Calculations on HfSi2 (Cmcm) (C49 structure, axes c < a < b, in shear on (010) along [100], other stresses relaxed) with DFT-PBEsol (remark: the same calculation in r2SCAN missed its lab check) yield a theoretical shear strength at the first true-stress peak of 15.8 GPa.
Calculations on the As_Ge defect in triclinic Ge₄SeS₃ (P-1, triclinic) (ordered alloy, 2i site coordinated by 2 S and 1 Se, mean distance 2.47 Å) with DD-RSH-CAM (remark: this method missed its lab check) yield a most positive thermodynamically stable charge state of 1 e and a lowest stable charge state of -1 e.
Calculations on N2H4 adsorbed on hydroxylated monoclinic HfO2(001), with 7.6 bridging OH per nm² (coverage 0.95 per nm², intact) with RPBE-D3//r2SCAN+rVV10 (remark: not checked against measurements) yield an E_slab+ads − E_slab − E_ads,free of -1.12 eV.
Calculations on the Pt_C defect in hexagonal molybdenum monocarbide (P-6m2, hexagonal) with DFT-r2SCAN (remark: not checked against measurements) yield a heat of solution of platinum (references: bulk Pt, diamond-phase carbon) of 6.96 eV.
With LAK on r2SCAN geometries, we obtain for an O atom (bonded to 2 In and 2 Zn; 2.82 Å from the defect) at interstitial H (charge -1; as H on metal; nearest metals Zn at 1.6 Å, In at 1.8 Å, Zn at 2.3 Å, Zn at 3.3 Å and In at 3.4 Å) in amorphous ternary oxide containing indium and zinc in a mole ratio of 1 to 2 (remark: such values missed their lab check; a learned potential made the glass; usually not the lowest form at this charge) a ¹⁷O quadrupole coupling constant (C_Q) of 1.71 MHz.
Calculations on polar orthorhombic (Pca21) ZrO2 with Ga on 12.5% of the cation sites and compensating vacancies on 3.12% of the O sites (clamped to the polar phase's (111) plane at 0% biaxial strain, in its own lowest orientation, one quasi-random Zr28Ga4O62 cell) with DFT-PBEsol (remark: not checked against measurements; the best-oriented polar phase is strongly distorted) yield a calculated VBM–CBM gap (counting any defect levels) of 3.75 eV.
Calculations on the Te_Si–Pt_Si complex in silicon (q = +1, S = 1/2, approximate Cs symmetry) with PBEsol on HSE06 geometries yield a combined contribution of all platinum atoms to the net spin magnetisation of 0.16 electrons, a combined contribution of all silicon atoms to the net spin magnetisation of 0.82 electrons and a combined contribution of all tellurium atoms to the net spin magnetisation of 0.02 electrons.
Calculations on the reaction Ru(Me-amd)2(CO)2* → Ru(Me-amd)2(CO)* + CO* on Al/Ru-terminated RuAl(110) (Me-amd: N,N'-dimethylacetamidinate) with rev-vdW-DF2 (remark: this method puts whole depositions too far uphill) yield a reaction energy E_rxn, non-interacting separate adsorbates of -0.70 eV.
Calculations on RhCl(CO)2 adsorbed on Rh(211) precovered with 11.2 H per nm² (1.07 nm² cell) with RPBE//rev-vdW-DF2 (remark: the same calculation in rev-vdW-DF2 missed its lab check on clean surfaces; an adsorbed state may be short-lived; it may split as it lands) yield a change in adsorption energy relative to the clean surface (positive = weaker binding) of 0.67 eV.
Calculations on interstitial N next to interstitial N in wurtzite AlN (P63mc) (charge -2, Cs symmetry, atom: the defect's N with the longer distance to its nearest N, with 1 N and 4 Al as neighbours) with DFT-r2SCAN yield a largest eigenvalue of the on-site force-constant matrix (all other atoms held fixed) of 36.2 eV/Å², an on-site force constant along the intermediate principal axis (all other atoms fixed) of 21.9 eV/Å² and a self-force constant along the softest principal axis with the rest of the lattice frozen of 5.44 eV/Å².
Calculations on an N atom (in C4H12N2Ti; bonded to 2 C and Ti, and to Ir of the surface) of the adsorbed product of the step Ti(NMe2)3* → Ti(NMe2)2* + NMe2* (earlier: Ti(NMe2)4 dissociates at its bond to NMe2) on adsorbate-free Ir (111) facet (at a coverage of 0.98/nm²) with r2SCAN+rVV10 (remark: the product may have lower forms) yield a d_min(N–C) of 1.46 Å, a maximum bond distance r_max(N–C) of 1.47 Å, a N–Ti bond length of 2.04 Å, a N–Ir bond length to the surface of 2.17 Å and a height h above the top non-H atom of the adsorbate-free slab of 2.3 Å.
Calculations on the transition state for the gas-phase protolysis reaction ReF₆ + HCOOH → Re(HCOO)F₅ + HF (via the spin-doublet route) with ωB97X-D3(BJ) yield an abs(ν_imag) of 127 cm⁻¹, a sum of Hirshfeld atomic charges Σq over the fragment from reactant 1 of -0.06 e and a Nα − Nβ on the first reactant fragment of 0.94.
With optB86b-vdW on r2SCAN geometries, we obtain for the Be_Ta defect in cubic tantalum (Im-3m, cubic) (remark: not checked against measurements) a heat of solution of Be from bulk beryllium of 1.08 eV.
With r2SCAN ΔSCF, we obtain for an O atom (neighbours Ga at 1.93 Å (which has 4 O), Zn at 1.95 Å (4 O), Zn at 2.00 Å (4 O), Zn at 2.11 Å (5 O); 1.43 Å from the defect) at an O vacancy (charge +2; the missing O was bonded to 1 Ga and 3 Zn; nearest metals Ga at 1.8 Å, Zn at 2.2 Å, Zn at 2.3 Å, Zn at 2.3 Å and Zn at 3.1 Å) in amorphous ternary oxide containing gallium and zinc in a mole ratio of 1 to 2 (remark: not checked against measurements; a learned potential made the glass; without the cell's charged background, about 0.2 eV higher per unit of positive charge) a core-electron binding energy shift ΔCEBE of O 1s from the O mean in the defect-free film of 0.60 eV.
With PBEsol (partly with r2SCAN force constants) + T-matrix and Boltzmann transport, we obtain for Gd on Zn's site in ZnInGaO4 (R3m) (ordered model, charge +1, no free-carrier scattering, 1e20 defects/cm³, averaged over directions) (remark: the same calculation in r2SCAN missed its lab check on dopants that give free carriers; the defect's scattering is probably a little low; the real, disordered material conducts heat much less well; probably a little high, from the phonon mesh) a reduction in lattice thermal conductivity at 300 K of 32 % and an additional thermal resistivity at 300 K of 20 m K/kW.
With dielectric-dependent range-separated hybrid r2SCAN, we obtain for an adatom of Si on free-standing monolayer WSi2N4 (remark: such values missed their lab check) a (+/0) donor level above the valence band of 0.69 eV, a donor ionization energy (+/0) of 2.57 eV, an ε(+1/0) − E_vac of -5.10 eV, an acceptor ionization energy (0/−) of 2.50 eV, a (0/−) acceptor level below the conduction band of 0.76 eV and an ε(0/-1) − E_vac of -3.29 eV.